Calculations on the transition state for the gas-phase protolysis reaction NiCl2 + PH3 → Ni(PH2)Cl + HCl (S = 1 pathway) with ωB97X-D3(BJ) yield a Ni-Cl distance (breaking bond) of 2.41 Å, a Ni-Cl Mayer bond order (breaking bond) of 0.46, a H-P distance (breaking bond) of 1.86 Å, a H-P Mayer bond order (breaking bond) of 0.33, a Ni-P distance (forming bond) of 2.31 Å and a Ni-P Mayer bond order (forming bond) of 0.85.
Calculations on NiCl2 + GeH3 → NiCl + GeH3Cl (abstraction, gas phase) with ωB97X-D3(BJ) yield a Ni-Cl distance (reacting bond in the first reactant) of 2.07 Å, a Ni-Cl Mayer bond order (reacting bond in the first reactant) of 1.15 and a Hirshfeld charge on the Ni in the first reactant of 0.41 e.